Li4PdSnO6 (C2) by r²SCAN => occupation n_4d per Pd atom 7.9, occupied Pd 4d band centre relative to the VBM -3.42 eV, occupation n_5s per Sn atom 0.7, occupied Sn 5s band centre relative to the VBM -6.06 eV, occupation n_5p per Sn atom 0.9, occupied Sn 5p band centre relative to the VBM -3.98 eV
monoclinic RbK₂PdF₆ (P2₁/c, no. 14) by r²SCAN => average volume of rubidium atoms by Bader partitioning 25.8 Å^3, average volume of potassium atoms by Bader partitioning 20.3 Å^3, average volume of palladium atoms by Bader partitioning 12.4 Å^3, average volume of fluorine atoms by Bader partitioning 16.8 Å^3